Computed values

r2SCAN predicts that Na2PdH2 (I4/mmm) has a phonon-limited resistivity at 300 K along the most conductive direction (r2SCAN, with any spin-orbit correction) of 27.43 μΩ cm.